Simulation summary

## In2SeTe [P6_3mc, hexagonal], sheet, layer count 1
DFT-LDA results
calculated smallest direct gap: 1.122 eV

## BrI2La(010) surface [P2_1/m, monoclinic], thickness t = 11.4 Å
HSE results
calculated smallest direct gap: 3.457 eV